[DFT (r2SCAN)] Tb5CoBi2 (#62): formation energy = -0.65 eV per atom
[DFT (r2SCAN)] Na2Sn(C2O4)2 (#15): formation energy = -1.46 eV per atom
[hybrid DFT (HSE06)] Ga7AlAs8 (#216): formation energy = -0.47 eV per atom
[r²SCAN+rVV10] pyrochlore Pb2Ta2O7 (Fd-3m): formation energy = -2.50 eV per atom
[DFT (r2SCAN)] GaAlP2 (#122): formation energy = -0.63 eV per atom
[r²SCANh] Bi3GaTa12O36 (#8), no spin: formation energy = -2.77 eV per atom
[DFT (r2SCAN)] Ni5Si (Cmmm): formation energy = -0.26 eV per atom
[DFT (r2SCAN)] La2Ru3Ge5 (#72): formation energy = -0.68 eV per atom
[DFT (r2SCAN)] C15b MgCu4Sn: formation energy = -0.12 eV per atom
[DFT (r2SCAN)] CaLaBi (#139): formation energy = -0.92 eV per atom
[DFT (r2SCAN)] sinoite (Si2ON2): formation energy = -1.83 eV per atom; vs measured: formation enthalpy -925 kJ/mol (sinoite, 298.15 K)
[DFT (r2SCAN)] Y2TaRu5B2 (#127): formation energy = -0.54 eV per atom
[DFT (r2SCAN)] ErAl2Ge2 (#164): formation energy = -0.47 eV per atom
[DFT (r2SCAN)] Li2GeS3 (Cmc21): formation energy = -1.03 eV per atom
[DFT (r2SCAN)] MnCo3Ge2 (P-3m1): formation energy = -0.17 eV per atom
[r²SCAN+U] Cr8HfTi7F48 (#139): formation energy = -3.32 eV per atom
[HSEsol] LiPb7Sn8Te16 (#8): formation energy = -0.38 eV per atom
[DFT (r2SCAN)] Y2Si2O7 (#14): formation energy = -3.49 eV per atom
[DFT (r2SCAN)] Ca2TiPt7As2P (#119): formation energy = -0.97 eV per atom
[hybrid DFT (HSE06)] Ca14CdZnO16 (P4mm): formation energy = -2.77 eV per atom
[DFT (r2SCAN)] SrPbS2 (#166): formation energy = -1.55 eV per atom
[DFT (r2SCAN)] Ti2TlC (#194): formation energy = -0.68 eV per atom
[DFT (r2SCAN)] Ni2PtGa (#123): formation energy = -0.39 eV per atom
[DFT (r2SCAN)] half-Heusler LiInSn (F-43m): formation energy = -0.30 eV per atom